Task: estimate the r2SCAN+rVV10 result for NiAuSn6Bi2 (C2).
Answer: density of states within about 0.2 eV of the Fermi level 0.428 states/eV per atom